r²SCAN+rVV10 predicts that the reaction O-H* + RuCpEt(CO)2 → O-Ru(C5H5)(CO)2* + C2H6 (RuCpEt(CO)2 = dicarbonyl(cyclopentadienyl)(ethyl)ruthenium) at a full inhibitor layer of (dimethylamino)trimethylsilane (bound by SiMe3(NMe2) + H* → SiC3H9* + C2H7N; 0.7 per nm²) on methylated amorphous SiO2 (a model of SiOCH), with 2.8 Si-CH3 and 1.4 OH per nm² (1.45 nm² cell) (remark: not checked against measurements; a higher saddle may lie on the way; an unconfirmed saddle; one patch of a glass that a learned potential made; the slab may have a lower form) has a transition-state energy (relative to the separated reactants) of 2.20 eV, an activation barrier (from the adsorbed state) of 2.82 eV and a shift of the transition-state energy by the inhibitor (inhibited less uninhibited surface, each at its best site) of 1.36 eV.